- bilayer manganite Sr2LaMn2O7, neutral V_O center (site 1 of 3), 48-site supercell: r²SCAN mean outward relaxation of the nearest neighbours around the defect 0.024 Å, largest displacement magnitude among host-lattice atoms 0.141 Å
- triclinic MgCd5S2Te4 (P1), Hg_Cd center (site 4 of 5), 1/10 substitution: r²SCAN calculated max. energy gap near EF 0.735 eV, calculated E_LUMO − E_HOMO 0.735 eV
- GaAl3P2As2 (P3m1), (11-20) surface, 5.9 Å film: LDA (remark: doubtful: it includes the strain energy of another functional's geometry) surface energy per unit area 0.94 J/m²
- tetragonal Cs3FeBr5 (I4/mcm): r²SCAN+rVV10 (remark: doubtful) calculated max. energy gap near EF 1.580 eV